Compound; System; Functional; d(C–H) of the reacting pair at the TS [Å]; d(H–Ru) of the reacting pair at the TS [Å]; d(C–Ru) of the reacting pair at the TS [Å]
bare Ru(0001); "reaction RuCpEt(CO)2 → C9H9O2Ru* + H* (by C-H scission; RuCpEt(CO)2 = dicarbonyl(cyclopentadienyl)(ethyl)ruthenium) at a full inhibitor layer of acetic acid (bound by AcOH → C2H3O2* + ½ H2; 7.6 per nm²), less one molecule per cell,, 1.57 nm² cell"; r²SCAN+rVV10; 1.96; 1.79; 2.97